Simulation summary

- the reaction Ti(CH3CH(CH3)O)4* → Ti(CH3CH(CH3)O)3* + CH3CH(CH3)O* on N/Ti-terminated TiN(100): harmonic transition-state theory on rev-vdW-DF2 (remark: this method missed its lab check on barriers) log10(k1/s⁻¹), forward step, T = 200 °C -2.9, log10(k1/s⁻¹), forward step, T = 300 °C 0.0, log10(k1/s⁻¹), forward step, T = 400 °C 2.0, log10(k_rev/s⁻¹) at 300 °C, per site at unit coverages 7.9, log10 of the reactive sticking coefficient at 300 °C 0.0
- zinc-blende BN, hydrogen at an interstitial site next to a silicon-on-boron substitution, charge 0, atom: Si with 1 H at 1.41 Å and 4 N at 1.71 to 1.76 Å, part of the defect: HSE06 ΔSCF on r2SCAN geometries (remark: such values missed their lab check; the frozen core may make Si's shifts 10 to 20% too large) Si 2p BE shift referenced to the silicon-on-boron defect with charge +1 -1.84 eV
- neutral La atom interacting with a neutral Ta atom in vacuum, lowest potential curve found, separated-atom asymptote set to zero: scalar-relativistic LDA (remark: not checked against measurements; lacks spin-orbit coupling, which matters here) interaction potential at an internuclear distance of 1.8 Å 2.152 eV, interaction potential at an internuclear distance of 2 Å -2.806 eV, interaction potential at an internuclear distance of 2.2 Å -4.558 eV
- a-Ta2O5 with a surface OH coverage of 4.7 per nm², MoCl5 adsorbed on a full inhibitor layer of aniline (bound by aniline + OH* → C6H6N* + H2O; 3.9 per nm²), 1.27 nm² surface unit cell, gas-phase pressure of 10 Pa: transition-state theory on HSE06-D3(BJ)//r2SCAN+rVV10 (remark: not checked against measurements; its electronic state is in doubt; one patch of a glass that a learned potential made; the adsorbed precursor is ionized, so this holds only at about one per cell; the slab has a lower form; with estimated vibrations) log10 of the equilibrium site occupancy (fraction of sites) by the intact molecule at 400 °C, neglecting reactions -5.8
- Ni–Ni pair (neutral atoms, isolated), Φ = V/VC, with VC the bare-nucleus Coulomb repulsion, lowest electronic state found: scalar-relativistic r2SCAN (remark: not checked against measurements) φ(r = 1.2 Å) 0.00272, φ(r = 1.3 Å) 0.00168, φ(r = 1.4 Å) 0.000958, φ(r = 1.5 Å) 0.000472, φ(r = 1.6 Å) 0.000143, φ(r = 1.8 Å) -0.000227
- otherwise clean Si0.25Ge0.75(001)-(2×1), reaction Cl* + H* → HCl(g) (recombinative desorption) at neighbouring atoms of two dimers in one row (Si-Cl and Si-H), 2.51 nm² surface cell: transition-state theory on HSE06-D3(BJ)//r2SCAN+rVV10 (remark: r2SCAN+rVV10 missed its lab check on barriers; one random arrangement of the alloy; the products lie above the transition state; the saddle may be that of another motion) log k (base 10, s⁻¹), 300 °C -5.4, log k (base 10, s⁻¹), 400 °C -2.5, log k (base 10, s⁻¹), 500 °C -0.2
- amorphous SiO2 with 4.1 OH per nm², (1-ethyl-1,4-cyclohexadiene)(ethylbenzene)ruthenium adsorbed on a full inhibitor layer of acetic acid (bound by AcOH + OH* → C2H3O2* + H2O; 3.4 per nm²), less one molecule per cell,, 1.45 nm² cell: rev-vdW-DF2//r2SCAN+rVV10 (remark: not checked against measurements; crowded by its periodic images; one patch of a glass that a learned potential made; the slab has a lower form) adsorption energy of the intact molecule, negative when bound -0.75 eV
- aqueous cleavage of the Si-O bond of Si(OH)-O at a bridgehead of the cage Si(OSiH2O)3SiH (a cluster model of SiO2) by HF with H3O⁺, associative mechanism, 3 additional explicit waters, preformed etchant complex at 1 mol/L: LC-ωPBE-D3(BJ)/SMD//B3LYP-D4 (remark: this method missed its lab check) Gibbs free energy of the reactant complex relative to the separated reactants at 25 °C 33.9 kJ/mol, first transition-state free energy with respect to infinitely separated reactants (silicon–fluorine bond formation and hydrogen transfer, 25 °C) 73.8 kJ/mol, Gibbs free energy change for forming the intermediate adduct from the separated reactants at 25 °C 53.1 kJ/mol, free-energy change from the separated reactants to the second transition state (Si–O bond scission accompanied by hydrogen transfer) at 25 °C 55.4 kJ/mol, relative free energy of the product complex (PC) at 25 °C, with the sum of the isolated reactants set to zero 9.3 kJ/mol
- gas-phase reaction HfCp2Cl2 + HF → HfCp2FCl + HCl: CCSD(T)//PBE0-D3(BJ) (remark: not checked against measurements; the barrier from the reactants' complex may be much higher) ΔH‡ (298 K), one step, relative to separated reactants 25.6 kJ/mol
- perovskite SrHfO3 with 1 Sr for Hf and 1 O vacancy in 8 formula units, lowest arrangement found, stress-free, space group P1, pseudocubic axes a ≤ b ≤ c: GGA-PBEsol (remark: not checked against measurements) unit-cell edge length a 4.078 Å, cell parameter along the b axis 4.107 Å, cell length c 4.132 Å, V_cell/Z 69.20 Å³, mean metal–anion–metal bridging angle between octahedra 154.8 degrees, maximum lattice angle deviation from 90° 0.6 degrees
- atomic H adsorbed on Ge(100)-(2×1), with one H on each dimer atom, coverage 0.78 per nm², reacted: H2 (with H from the surface, unbound): rev-vdW-DF2//r2SCAN+rVV10 (remark: not checked against measurements; other products may be lower) adsorption energy of the reacted state relative to the gas-phase molecule (negative if exothermic) -1.73 eV
- amorphous gallium zinc oxide with an atomic Ga:Zn ratio of 1:1, O atom (bonded to 1 Ga and 3 Zn; 2.66 Å from the defect) at interstitial H (charge -1; as H on metal; nearest metals Zn at 1.6 Å, Ga at 2.6 Å, Zn at 2.6 Å, Zn at 3.0 Å and Ga at 3.1 Å): r²SCAN (remark: such values missed their lab check; a learned potential made the glass; usually not the lowest form at this charge) electric quadrupole coupling constant C_Q of the O-17 nucleus 1.96 MHz, EFG tensor asymmetry 0.54
- beta-Ga2O3 (C2/m), interstitial N, net spin 1 μB at charge 0 and 0 μB at charge -1, in a metastable form at charge -1: DD-r2SCAN (remark: the host also self-traps holes; such values missed their lab check) FWHM at 0 K of the luminescence from hole capture by a centre of charge -1 0.56 eV
- Cl atom elimination from SnCl3(OH) upon gas-phase electron capture to leave the SnCl2(OH)⁻ anion: CCSD(T)//ωB97X-D3(BJ) (remark: not checked against measurements) 0 K thermochemical limit for the reaction -0.22 eV
- gas-phase ion-pair formation e⁻ + RuCpH → RuCp⁺ + H⁻ + e⁻: B2GP-PLYP-D3(BJ)//ωB97X-D3(BJ) (remark: not checked against measurements) 0 K thermochemical limit for the reaction 8.26 eV
- interstitial H near the a-SiO2/a-InGaZnO4 interface, distance to interface 2 = 0.3 Å, in a-SiO2, CN(O) = 1 at q = +1, CN(In) = 1 and CN(Zn) = 1 at q = -1: HISS (remark: one site in one model; one charge is only metastable; the H stays a proton, with its electrons on the stack's own atoms; a charge may be bound only by the small cell; the same calculation in HSE06 missed its lab check) Fermi level above the amorphous InGaZnO4 VBM at which charge states 0 and -1 have equal formation energy 3.74 eV